Calculated properties

compound & system & method & remark & energy of molecular adsorption, with negative values meaning bound [eV] \\
\hline
dried amorphous SiO2, with strained, exposed Si and 1.4 free OH per nm² & Si2H6 adsorbed, 1.45 nm² cell & ωB97M-V//r²SCAN+rVV10 & not checked against measurements; a lower, reacted state exists; one patch of a glass that a learned potential made; the slab has a lower form & -0.58 \\